* Zn3WN4 (I-42m, no. 121), electron transport: HSE06 + spin-orbit coupling Seebeck coefficient at 600 K and a carrier concentration of 1e+18 cm⁻³ -624 uV/K, Seebeck coefficient at 600 K and a carrier concentration of 1e+19 cm⁻³ -426 uV/K, Seebeck coefficient at 600 K and a carrier concentration of 1e+20 cm⁻³ -236 uV/K, Seebeck coefficient at 600 K and a carrier concentration of 1e+21 cm⁻³ -89 uV/K
* TlAlF4 (C2/c, no. 15), electron transport: HSE06 + spin-orbit coupling Seebeck coefficient at 600 K and a carrier concentration of 1e+18 cm⁻³ -678 uV/K, Seebeck coefficient at 600 K and a carrier concentration of 1e+19 cm⁻³ -480 uV/K, Seebeck coefficient at 600 K and a carrier concentration of 1e+20 cm⁻³ -283 uV/K, Seebeck coefficient at 600 K and a carrier concentration of 1e+21 cm⁻³ -105 uV/K